r²SCAN+rVV10 run on tetragonal Al1 Cu2 In1 Te4 (space group I-42m, No. 121), neutral vacant aluminum site, Al-rich conditions (remark: ends as Cu on Al's site, 4.3 Å from a vacancy of Cu) finished: ΔE_f = 1.72 eV
r2SCAN run on orthorhombic Ta3 W1 (space group Immm, No. 71), neutral vacant tantalum site, 4j site at (0.5, 0, 0.26), Ta-rich conditions (remark: ends as W on Ta's site, 3.3 Å from a vacancy of W) finished: ΔE_f = 3.09 eV
r2SCAN run on Ba2CaAg2 (space group P4/mbm), neutral Ba vacancy, Ba-rich (remark: ends as Ca on Ba's site beside a vacancy of Ca) finished: ΔE_f = 0.77 eV
r2SCAN run on tetragonal Hf1 P2 Ti3 (space group I4mm, No. 107), neutral vacant hafnium site, Hf-rich conditions (remark: ends as Ti on Hf's site beside a vacancy of Ti) finished: ΔE_f = 1.25 eV
r2SCAN run on delafossite CuAlO2 (space group R-3m, No. 166), neutral vacant aluminum site, Al-rich conditions (remark: ends as Cu on Al's site, 4.3 Å from a vacancy of Cu) finished: ΔE_f = 7.65 eV
r2SCAN run on L12 CuAu3, neutral vacant gold site, Au-rich conditions (remark: ends as Cu on Au's site, 4.9 Å from a vacancy of Cu) finished: ΔE_f = 0.32 eV
r2SCAN run on T2-phase Ta5GeB2, neutral vacant germanium site, Ge-rich conditions (remark: ends as B on Ge's site beside a vacancy of B) finished: ΔE_f = 4.49 eV
r2SCAN run on Ca2V2O7 (space group C2/m), neutral O vacancy, site 4i at 0.39 0 0.71, O-rich finished: ΔE_f = 5.31 eV
r2SCAN run on orthorhombic N2 Sc1 Ti2 (space group Immm, No. 71), neutral vacant scandium site, Sc-rich conditions (remark: ends as Ti on Sc's site, 4.3 Å from a vacancy of Ti) finished: ΔE_f = 3.64 eV
r²SCAN+rVV10 run on monoclinic Br2 Cl2 O1 Ta1 Tl1 (space group C2, No. 5), neutral vacant tantalum site, Ta-rich conditions (remark: ends as another defect, in which one Tl atom has moved into the empty site) finished: ΔE_f = 10.65 eV
r2SCAN run on tetragonal Be1 Cu2 S4 Si1 (space group I-42m, No. 121), neutral vacant silicon site, Si-rich conditions (remark: ends as Be on Si's site beside a vacancy of Be) finished: ΔE_f = 2.74 eV
r2SCAN run on hexagonal Ca1 Ni2 Si1 (space group P6_3/mmc, No. 194), neutral vacant silicon site, Si-rich conditions (remark: ends as Ni on Si's site, 4.6 Å from a vacancy of Ni) finished: ΔE_f = 2.90 eV
r2SCAN run on trigonal Ba1 Mg1 O8 Si2 Sr2 (space group P-3m1, No. 164), neutral vacant silicon site, Si-rich conditions finished: ΔE_f = 13.38 eV
r2SCAN run on tetragonal Cu1 In1 Mg2 S4 (space group I-42m, No. 121), neutral vacant magnesium site, Mg-rich conditions (remark: ends as Cu on Mg's site beside a vacancy of Cu) finished: ΔE_f = 4.12 eV
r2SCAN run on CaSc2O4 (space group Pnma), neutral Sc vacancy, site 4c at 0.07 0.25 0.39, Sc-rich (remark: ends as Ca on Sc's site beside a vacancy of Ca) finished: ΔE_f = 13.04 eV
r²SCAN+rVV10 run on tetragonal Al1 In1 Mg1 Se4 (space group I-4, No. 82), neutral vacant indium site, In-rich conditions (remark: ends as Al on In's site beside a vacancy of Al) finished: ΔE_f = 3.88 eV